Simulation summary

With r²SCAN+rVV10, we obtain for the reaction O-H* + MoO2Cl2 → O-MoO2Cl* + HCl at a full inhibitor layer of CF3C2H4SH (bound by CF3C2H4SH + OH* → C3H4SF3* + H2O; 2.7 per nm²) on a-Al2O3 with an OH site density of 7.2 sites/nm² (1.11 nm² cell) (remark: an unconfirmed saddle; one patch of a glass that a learned potential made; the slab has a lower form) a reacting H-Cl distance at the transition state of 1.38 angstrom, a reacting Mo-O distance at the transition state of 2.07 angstrom, a reacting O-H distance at the transition state of 1.58 angstrom and a reacting Mo-Cl distance at the transition state of 2.67 angstrom.
With r²SCAN+rVV10, we obtain for the reaction O-H* + MoCl5 → O-MoCl4* + HCl at a full inhibitor layer of (tert-butyl)(dimethylamino)dimethylsilane (bound by SiMe2(tBu)(NMe2) + H* → SiC6H15* + C2H7N; 2.1 per nm²) on a-SiO2 with an OH site density of 4.1 sites/nm² (1.45 nm² cell) (remark: one patch of a glass that a learned potential made; the slab has a lower form) a reacting H-Cl distance at the transition state of 1.86 angstrom, a reacting Mo-O distance at the transition state of 1.97 angstrom, a minimum reacting O-H separation at the transition state among 3 of 1.00 angstrom, a longest reacting O–H bond distance in the transition-state structure, of 3 of 1.74 angstrom and a reacting Mo-Cl distance at the transition state of 2.47 angstrom.